Task: estimate the ωB97X-D3(BJ) result for gaseous NBr3⁺ (doublet, cation of: nitrogen tribromide).
Answer: Hirshfeld charge on N -0.03 e, net charge on each Br atom from Hirshfeld population analysis 0.34 e, Hirshfeld spin population on the N atom 0.51 and Hirshfeld spin population ρ_spin of each Br 0.16

Q: What does RPBE//r²SCAN+rVV10 give for the reaction Ga(NH3)2* + 3 F* → Ga vacancy + GaF3(NH3)2(g) at a top Ga atom (originally bonded to 5 F) on GaF3(01-12) surface at its five-coordinated site (2.01 nm² cell) (remark: not checked against measurements; a state may be metastable)?
A: The desorption energy (E_des) of the etch product is 1.69 eV.

Q: What does transition-state theory with Eckart tunneling on ωB97M-V//ωB97X-D3(BJ) give for MoO2Br2 + SiH2 → MoO2(SiH2Br)Br (insertion, gas phase) (remark: this method missed its lab check on rates; in ωB97M-V at 300 °C it's limited by collisions, so only an upper bound; overstated, as the saddle lies below the reactants; may be far slower at low pressure)?
A: The log10(k∞/k_coll) at 100 °C is 0.0, the log10(k∞/k_coll) at 200 °C is 0.0, the log10(k∞/k_coll) at 300 °C is 0.0 and the log10(k∞/k_coll) at 400 °C is 0.0.

Task: estimate the r²SCAN+rVV10 result for HfCl4 adsorbed on a full inhibitor layer of dichlorodimethylsilane (bound by SiMe2Cl2 → SiC2H6* + 2 Cl*; 2.0 per nm²), less one molecule per cell, on clean (110) surface of tungsten (1.48 nm² cell) (remark: the inhibitors move aside, over an unknown barrier).
Answer: minimum interatomic distance between Cl of the adsorbed molecule and W of the substrate surface 2.51 angstrom, minimum interatomic distance between Hf of the adsorbed molecule and W of the substrate surface 2.79 angstrom, z-position of the precursor Hf relative to the top heavy atom of the undisturbed layer -1.2 angstrom and net Bader charge on the adsorbed molecule -0.71 e